dissociation AlH* → Al* + H* on Al/Rh-terminated RhAl(110); RPBE//rev-vdW-DF2; reaction barrier measured from the adsorbed reactant 0.48 eV
carborundum (P6$_{3}$mc), slip by 1/3[2-1-10] on the (0001) plane, 4H polytype, in the shuffle set, with 2×10²⁰ free electrons per cm³; PBEsol on r2SCAN geometries (remark: not checked against measurements); unstable stacking fault energy γ$_{usf}$ with in-plane relaxation also allowed 3528 mJ/m²
C14 Laves phase ZrRu$_{2}$, r2SCAN structure; HSE06; G/A (ballistic) across (0001) 0.505 ×10¹⁵ S/m²; G/A (ballistic) across (10-10) 0.422 ×10¹⁵ S/m²; G/A (ballistic) across (11-20) 0.436 ×10¹⁵ S/m²; G/A (ballistic) across (10-11) 0.461 ×10¹⁵ S/m²
low-cristobalite SiO$_{2}$(101) with surface fluorine at an areal density of 4.9 nm⁻², surface Si atom (bonded to F and 3 O, and to N of the adsorbate; 1.2 Å below the adsorbate-free surface's top heavy atom) beside intact adsorbed SiMe3(NMe2), coverage 0.61 per nm²; r2SCAN ΔSCF on r2SCAN+rVV10 geometries (remark: its lab check passed, but had no case like this); BE(Si 2p3/2) relative to E$_{vac}$ of the surface prior to adsorption (single-line experimental calibration) 109.50 eV; Si 2p3/2 core-level shift with respect to the substrate line -0.28 eV; initial-state component of the Si 2p3/2 binding energy shift with respect to the substrate line 0.04 eV; screening component of the substrate-referenced silicon 2p3/2 binding-energy shift -0.32 eV
low-density non-crystalline InGaZnO$_{4}$ (mass density 5.24 g/cm³), O atom (bonded to 2 In, 1 Ga and 1 Zn; 3.63 Å from the defect) at interstitial H (charge -1; as H on metal; nearest metals In at 1.8 Å, In at 2.8 Å, Ga at 3.0 Å, Zn at 3.2 Å and In at 3.3 Å); r2SCAN (remark: such values missed their lab check; a learned potential made the glass; usually not the lowest form at this charge; includes a lasting rearrangement of the glass); ¹⁷O quadrupole coupling constant (C_Q) -1.73 MHz; EFG asymmetry parameter η 0.73
a-GaZnO (Ga:Zn = 1:5), O atom (bonded to 4 Zn; 3.24 Å from the defect) at interstitial H (charge -1; as a hydroxyl; nearest metals Zn at 2.3 Å, Zn at 2.4 Å, Ga at 2.5 Å, Zn at 2.5 Å and Zn at 2.6 Å); LAK on r2SCAN geometries (remark: such values missed their lab check; a learned potential made the glass; it may ionize in a larger cell; metals trap two of the electrons, and in HSE06 such forms are almost never as stable as charge +1; includes a lasting rearrangement of the glass; the sign means little, as η is near 1); ¹⁷O quadrupole coupling constant (C_Q) -1.74 MHz
gaseous SbCl2(SH), name: dichloro(sulfanyl)antimony; B2GP-PLYP-D3(BJ)//ωB97X-D3(BJ) (remark: not checked against measurements); IP_vert 10.03 eV; adiabatic IP 9.56 eV; electron affinity (vertical) 0.34 eV; adiabatic electron affinity 1.88 eV; VDE of the anion 3.17 eV
Cu$_{2}$O(100) model of the Cu native oxide, with 5.6 bridging OH sites per nm², reaction [C2H3O2]* + MoCl5 → Cl* + [C2H3O2]MoCl4* at a full inhibitor layer of acetic acid (bound by AcOH + OH* → C2H3O2* + H2O; 5.6 per nm²), 1.43 nm² cell; r2SCAN+rVV10 (remark: its electronic state is in doubt); length of the reacting Mo–O bond in the transition-state structure 2.14 angstrom; length of the reacting Cl–Cu bond in the transition-state structure 2.18 angstrom; length of the reacting Mo–Cl bond in the transition-state structure 3.26 angstrom; length of the reacting O–Cu bond in the transition-state structure 2.87 angstrom
Mo(110) clean surface, reaction F* + BF2* → BF3 (ligand's removal by a reducing agent's fragment; following BF3 → BF2* + F*; the grafted B is bonded to two Mo of the surface), 1.12 nm² cell; transition-state theory on rev-vdW-DF2//r2SCAN+rVV10 (remark: not checked against measurements; the products lie above the transition state); common logarithm of the reaction rate constant over the barrier (s⁻¹) at T = 100 °C 7.8; common logarithm of the reaction rate constant over the barrier (s⁻¹) at T = 200 °C 8.7; common logarithm of the reaction rate constant over the barrier (s⁻¹) at T = 300 °C 9.3; common logarithm of the reaction rate constant over the barrier (s⁻¹) at T = 400 °C 9.7
gaseous Co(dmp)2, dmp: 3-dimethylaminopropyl; PBE0-D3(BJ) (remark: a ground state's spin is unsure); energy of the quartet relative to the doublet -7.1 kJ/mol
gas-phase ligand-exchange reaction AlH(CH$_{3}$)$_{2}$ + SiH$_{2}$Cl$_{2}$ → AlH$_{2}$(CH$_{3}$) + SiHCl$_{2}$CH$_{3}$; PBE0-D3(BJ)//ωB97X-D3(BJ) (remark: not checked against measurements); enthalpic barrier at 298 K from infinitely separated reactants along the singlet reaction path 49.7 kJ mol⁻¹
dizirconium silicide (I4/mcm), (101) top surface, current along [11-1], single crystal with fully diffuse surfaces; r2SCAN + a Boltzmann size-effect model (remark: not checked against measurements; its bulk resistivity comes from a calculation that missed its lab check); electrical resistivity at T = 295 K for a square cross-section interconnect line with 5 nm width 81.4 μΩ cm; electrical resistivity at T = 295 K for a square cross-section interconnect line with 10 nm width 53.6 μΩ cm; electrical resistivity at T = 295 K for a square cross-section interconnect line with 20 nm width 39.6 μΩ cm
Si2N2O (Cmc21), vacancy of O next to a vacancy of O, charge -1, spin 1/2, about Cs symmetry, nucleus: Si with 1 O at 1.64 Å and 3 N at 1.72 to 1.73 Å, 3.07 Å from the atom with the most spin, mean of 2 alike; HSE06 (remark: the isotropic part lacks core polarization); ²⁹Si HFC A$_{xx}$ (principal value of smallest magnitude) -55.7 MHz; ²⁹Si hyperfine parameter A$_{2}$ (principal values ordered by magnitude) -55.9 MHz; ²⁹Si HF tensor principal value A$_{ii}$ (largest in magnitude) -62.7 MHz
fragmentation of a free ZrO molecule into Zr⁺ + O⁻ by inelastic electron scattering; r2SCAN-D4//ωB97X-D3(BJ) (remark: not checked against measurements; a ground state's spin is unsure; an atom's spin-orbit lowering may be too small); thermochemical threshold E$_{th}$(0 K) 12.82 eV
amorphous HfO$_{2}$ with 6.7 OH/nm², reaction [C5H7O2]* + Hf(NEtMe)4 → NEtMe* + [C5H7O2]Hf(NEtMe)3* (Hf(NEtMe)4 = tetrakis(ethylmethylamido)hafnium) at a full inhibitor layer of acetylacetone (enol) (bound by Hacac + OH* → C5H7O2* + H2O; 3.3 per nm²), less one molecule per cell,, 1.19 nm² cell, gas at 10 Pa; transition-state theory on optB88-vdW//r2SCAN+rVV10 (remark: not checked against measurements; crowded by its periodic images; from a constrained structure, not a true saddle; one patch of a glass that a learned potential made; other bonds change too; the product can fall back, so it assumes a further step that takes 1 s; with estimated vibrations); log10 of the net turnover frequency in s⁻¹ at 150 °C, neglecting competing reactions -22.5; log10 of the net turnover frequency in s⁻¹ at 250 °C, neglecting competing reactions -19.9; log10 of the net turnover frequency in s⁻¹ at 350 °C, neglecting competing reactions -18.3
dissociative electron attachment to gas-phase PtOF yielding O⁻ and PtF; CCSD(T)//ωB97X-D3(BJ) (remark: not checked against measurements; a ground state's spin is unsure); thermochemical threshold E$_{th}$(0 K) 2.96 eV
gaseous Fe(PF3)2, name: bis(trifluorophosphine)iron; ωB97M-V without VV10//ωB97X-D3(BJ) (remark: not checked against measurements); electronic contribution to the mean static polarizability 12.0 Å3
a-In–Ga–Zn–O with cation ratio In:Ga:Zn = 1:1:2, O atom (bonded to 1 Ga and 3 Zn; 3.98 Å from the defect) at an O vacancy holding one H (charge -1; as H on metal; the missing O was bonded to 1 Ga and 2 Zn; nearest metals Ga at 1.8 Å, Zn at 2.0 Å, Zn at 2.6 Å, Zn at 3.2 Å and Zn at 3.7 Å); r2SCAN (remark: not checked against measurements; a learned potential made the glass; it may ionize in a larger cell; metals trap two of the electrons, and in HSE06 such forms are almost never as stable as charge +1; includes a lasting rearrangement of the glass; without the cell's charged background, about 0.2 eV higher per unit of positive charge; with the core hole its sign may differ); initial-state O 1s core-level shift (CLS) from the mean O binding energy in the defect-free film 0.46 eV; O 1s binding energy shift without final-state effects, relative to the same atom in the absence of the defect 0.04 eV
wurtzite AlN with 16.7% Ca and 16.7% Si on the cation sublattice, (0001) film at -3% biaxial strain, one quasi-random Al32Ca8Si8N48 cell; PBEsol (remark: not checked against measurements); lattice parameter a 3.092 angstrom; c lattice parameter 5.186 angstrom
gas-phase reaction Rh(thd)3 + NH3 → Rh(NH2)(thd)2 + Hthd, thd: 2,2,6,6-tetramethyl-3,5-heptanedionato; PBE0-D3(BJ) (remark: not checked against measurements); molar enthalpy of reaction, Δ_rH_m, at 298 K 154.0 kJ mol⁻¹; ΔS$_{rxn}$ at 298 K and 1 bar 80 J/(mol K)
cobalt disilicide (Fm-3m), Mn interstitial; PBEsol + defect scattering theory (remark: not checked against measurements; the functionals differ widely); residual resistivity increase per at.% of defects, dilute limit 10.3 μΩ cm per at.%
reaction Ir(EtCp)(cod)(g) + 15 NH3(g) → Ir(s) + 15 HCN(g) + 51/2 H2(g), cod: 1,5-cyclooctadiene; RPBE//rev-vdW-DF2 (remark: this method missed its lab check, putting depositions too far uphill); ΔE$_{rxn}$ (electronic) 30.33 eV; ΔG at 200 °C with each gas at 1 bar 8.46 eV; ΔG at 300 °C with each gas at 1 bar 5.14 eV; ΔG at 400 °C with each gas at 1 bar 1.74 eV
gaseous CH2C≡CH, name: propargyl radical; ωB97X-D3(BJ); vibrational zero-point energy 1.130 eV; min. harmonic vib. freq. 362 1/cm; highest harmonic frequency 3471 1/cm
bare Ge(100) slab with buckled Ge–Ge dimers in p(2×2) periodicity, reaction AsH3 → AsH2* + H*, 1.28 nm² cell, gas at 10 Pa; transition-state theory on HSE06-D3(BJ)//r2SCAN+rVV10 (remark: r2SCAN+rVV10 missed its lab check on sticking probabilities; a by-product's leaving isn't counted; a lower path may exist; the product can fall back, so it assumes a further step that takes 1 s); log10 of the net turnover frequency in s⁻¹ at 150 °C, neglecting competing reactions 4.5; log10 of the net turnover frequency in s⁻¹ at 250 °C, neglecting competing reactions 3.6; log10 of the net turnover frequency in s⁻¹ at 350 °C, neglecting competing reactions 1.3; log10 of the net turnover frequency in s⁻¹ at 450 °C, neglecting competing reactions -0.4
SiCl$_{3}$N(CH$_{3}$)$_{2}$/t-MoSi$_{2}$(112) (Si-terminated); detailed balance with unit sticking on rev-vdW-DF2 (remark: this method missed its lab check on binding energies); log10 k$_{des}$ (s⁻¹) at 200 °C 9.0; log10 k$_{des}$ (s⁻¹) at 300 °C 10.6; log10 k$_{des}$ (s⁻¹) at 400 °C 11.7
*SiH$_{2}$F$_{2}$ → *SiHF$_{2}$ + *H on TaSi$_{2}$(10-12) (Si-terminated); RPBE//rev-vdW-DF2 (remark: not checked against measurements); reaction energy with each species adsorbed separately -0.18 eV
gas-phase silylation Sc(MeCp)3 + SiH4 → Sc(MeCp)2(SiH3) + MeCpH, MeCpH: 1-methylcyclopentadiene; r2SCAN-D4//ωB97X-D3(BJ) (remark: not checked against measurements; the saddle lies below the separated products); enthalpic barrier at 298 K from infinitely separated reactants along the singlet reaction path 68.8 kJ mol⁻¹
InP(110)-supported W_2 cluster (bare support), lowest form found, including any reaction with the surface; rev-vdW-DF2 (remark: the same calculation in r2SCAN+rVV10 missed its lab check; an atom lies within the surface; it reacts with the surface, and a lower structure may well be missing); energy per atom to break the cluster up completely into isolated adatoms on the surface 0.32 eV; excess energy per atom relative to the bulk metal 2.32 eV; cohesive energy per atom of the adsorbed cluster, including its bonding to the surface, vs. free atoms (positive = bound) 6.42 eV
monoclinic (P21/c) HfO2 with Y on 6.25% of the cation sites and compensating vacancies on 1.56% of the O sites, clamped to the polar phase's (111) plane at +2% biaxial strain, in its own lowest orientation, one quasi-random Hf30Y2O63 cell; PBEsol (remark: not checked against measurements); average clamped static dielectric constant 19.1; strain-clamped static relative permittivity normal to the film, long axis at about 55° and twofold axis at about 55° to the normal, which lies in the obtuse angle 19.6; ⟨ε$_{∞}$⟩ 5.04; lowest principal static dielectric constant at constant strain 16.0; intermediate principal static dielectric constant at constant strain 20.1; ε$_{max}$^S (static, largest principal value) 21.2
gaseous [LuEt3]2; PBE0-D3(BJ); total dipole moment 0.55 D; ε$_{HOMO}$ -5.74 eV; calculated ΔE$_{HOMO}$-LUMO 5.29 eV; E$_{ZPE}$ 990.7 kJ mol⁻¹; S°(298 K) 759 J/(mol K); harmonic IR peak position of the most intense band 3062 1/cm
neutral S atom interacting with a neutral Ba atom in vacuum, lowest electronic state found, spin-unrestricted; scalar-relativistic r2SCAN; expectation value of S² at a separation of 1.2 Å 2.01; expectation value of S² at a separation of 1.3 Å 2.00; expectation value of S² at a separation of 1.4 Å 0.00; expectation value of S² at a separation of 1.5 Å 0.00; expectation value of S² at a separation of 1.6 Å 0.15; expectation value of S² at a separation of 1.8 Å 0.00
gas-phase reaction Nb(OMe)5 → NbH(OMe)4 + HCHO; transition-state theory on ωB97M(2)//PBE0-D3(BJ) (remark: not checked against measurements; the saddle lies below the separated products); decadic logarithm of k∞ in s⁻¹ at a temperature of 200 °C -8.3; decadic logarithm of k∞ in s⁻¹ at a temperature of 300 °C -4.5; decadic logarithm of k∞ in s⁻¹ at a temperature of 400 °C -1.8